First-principles data

crystal & symmetry & system & theory & remark & work function φ [eV] \\
\hline
Ti$_3$Zn$_2$Ga & P4/mmm & (101) slab, 8.1 Å slab & r2SCAN meta-GGA & - & 3.9 \\
TiNb$_2$Ga$_2$ & - & thin (100)-oriented layer, around 14 Å in thickness, indices relative to the ordered structure's axes, outermost Ga exchanged for In & HSE06 hybrid DFT & doubtful & 4.1 \\
Ag$_2$Cu$_3$Al & - & thin (001)-oriented layer, around 13 Å in thickness, indices relative to the ordered structure's axes, outermost Ag exchanged for Co & HSE06 hybrid DFT & doubtful & 4.5 \\
Sr$_8$N$_4$O & F$\bar{4}$3m & (001) slab, 16.2 Å slab & DFT-LDA & - & 2.7 \\
Mg$_3$Ir$_2$PdIn$_3$ & - & thin (10$\bar{1}$0)-oriented layer, slab thickness of about 13 Å, surface indexed in the ordered cell & DFT (PBEsol) & - & 4.2 \\
LaPdCuSn$_2$ & P4/nmm & (100) slab, 4.5 Å slab & rev-vdW-DF2 & - & 4.1 \\
In$_2$MnTeO$_8$ & Cmmm & (100) slab, 9.9 Å slab & HISS & - & 6.4 \\
Ni$_2$AuSn$_2$ & P3m1 & (11$\bar{2}$0) slab, 6.4 Å slab & DFT-LDA & - & 4.6 \\